DFT results

## amorphous InGaZnO4 of low density (4.75 g/cm³), O atom (neighbours Ga at 1.78 Å (which has 4 O), Ga at 1.79 Å (3 O); 2.83 Å from the defect) at interstitial H (charge -1; as H on metal; nearest metals Ga at 1.6 Å, Ga at 3.3 Å, Zn at 3.5 Å, Zn at 3.5 Å and Ga at 3.6 Å)
LAK on r2SCAN geometries results
remark: such values missed their lab check; a learned potential made the glass; usually not the lowest form at this charge; includes a lasting rearrangement of the glass; the sign means little, as η is near 1
quadrupole coupling C_Q of ¹⁷O: 4.71 MHz
field-gradient asymmetry η: 0.94